First-principles data

According to PBEsol on HSE06 geometries, Li on Ga's site next to Si on Ga's site in wurtzite GaN (space group P63mc) (charge +1, spin 1, about C1 symmetry, nucleus: Li with 4 N at 1.93 to 2.31 Å, part of the defect, 2.23 Å from the atom with the most spin) has a contact hyperfine coupling to the lithium-7 nucleus of -4.85 MHz, a dipolar HFCC A_dip of ⁷Li (A∥ = A_iso + 2A_dip) of -0.80 MHz, a ⁷Li quadrupole coupling constant (QCC) of 0.30 MHz and a net unpaired spin inside the atomic Voronoi polyhedron of 0.040 electrons. According to r2SCAN on HSE06 geometries, Li(Zn)–Ag(Zn) in B4 ZnO (charge -1, spin 1/2, about Cs symmetry, nucleus: Li with 4 O at 1.92 to 2.09 Å, part of the defect, 2.87 Å from the atom with the most spin) has a contact hyperfine coupling to the lithium-7 nucleus of -1.21 MHz, a dipolar HFCC A_dip of ⁷Li (A∥ = A_iso + 2A_dip) of 0.93 MHz, a ⁷Li quadrupole coupling constant (QCC) of -0.10 MHz and a net unpaired spin inside the atomic Voronoi polyhedron of 0.002 electrons. At the PBEsol on HSE06 geometries level, Li(i)–N(O) in m-HfO2 (charge -1, spin 1/2, on the O site with 4 Hf at a mean 2.20 Å, about C1 symmetry, nucleus: Li with 3 O at 1.81 to 2.03 Å, 1 N at 2.04 Å and 6 Hf at 2.51 to 2.81 Å, part of the defect, 2.8 Å from the atom with the most spin) (remark: this charge is never the stable one) shows a contact hyperfine coupling to the lithium-7 nucleus of 34.6 MHz, a dipolar HFCC A_dip of ⁷Li (A∥ = A_iso + 2A_dip) of 2.78 MHz, a ⁷Li quadrupole coupling constant (QCC) of -0.11 MHz and a net unpaired spin inside the atomic Voronoi polyhedron of 0.132 electrons. At the r2SCAN on HSE06 geometries level, Li(Al)–Ga(Al) in 2H-AlN (charge +1, spin 3/2, about Cs symmetry, nucleus: Li with 4 N at 2.01 to 2.10 Å, part of the defect, 2.09 Å from the atom with the most spin) shows a contact hyperfine coupling to the lithium-7 nucleus of -8.04 MHz, a dipolar HFCC A_dip of ⁷Li (A∥ = A_iso + 2A_dip) of -0.91 MHz, a ⁷Li quadrupole coupling constant (QCC) of 0.09 MHz and a net unpaired spin inside the atomic Voronoi polyhedron of 0.115 electrons.